Cu2MnSiSe4 in I-42m
functional: TASK
directional harmonic mean hole mass ⟨1/m_h*⟩⁻¹: 0.462 m_0
maximum spin magnetic moment on a single atom: 4.461 Bohr magnetons

SrCa3Ag in Pm-3m
functional: BEEF-vdW
remark: without LO-TO splitting
highest optical phonon frequency at Γ: 194 cm⁻¹

K2MoF5 in P4/mmm
functional: r²SCAN
remark: not the ground state; doubtful
directional harmonic mean hole mass ⟨1/m_h*⟩⁻¹: 2.717 m_0

Mg6La4CuAg in Fmm2
functional: r²SCAN
density of states N(E) averaged over approximately E_F ± 0.4 eV: 0.784 states/eV per atom
highest Gamma-point phonon wavenumber of the calculated cell: 260.2 cm⁻¹
mixing energy relative to Mg3La2Ag and Mg3La2Cu in the Pmm2 structure: 2.046 meV atom⁻¹

NiPb4 in Fmmm
functional: HSE
V/N: 27.3 Å³ per atom

ScTi2InN in P4/mmm
functional: PBEsol+DMFT
maximum long-time d-shell magnetic moment in the paramagnetic phase: 0.314 Bohr magnetons
largest instantaneous d-shell moment m_inst: 1.622 Bohr magnetons
quasiparticle mass enhancement: 1.353

Cr6Al2GaC3 in C2/m
functional: MACE-MPA-0 (machine-learned potential)
Voigt–Reuss–Hill shear modulus: 96.47 GPa
VRH Young's modulus: 248.5 GPa
highest Gamma-point phonon wavenumber of the calculated cell: 581.8 cm⁻¹
mixing energy relative to Cr2AlC and Cr2GaC in the R-3m structure: -1.376 meV atom⁻¹
VRH Poisson's ratio: 0.288
longitudinal wave velocity of the polycrystalline aggregate: 7.404 km s⁻¹

SnHfO3 in R3m, -1.5% biaxial strain in the (0001) plane
functional: DD-r²SCANH
calculated smallest valence-to-conduction band gap at the same k-point: 4.371 eV